Formula; Space group; Method; E_form [eV/atom]
PdAg4Cd2In; R-3m; GGA-PBE; -0.07